DFT results

[HSE06 hybrid DFT] Al₂CoIr₂FeTa₂ (P4̄m2): largest local magnetic moment (spin contribution) = 2.857 Bohr magnetons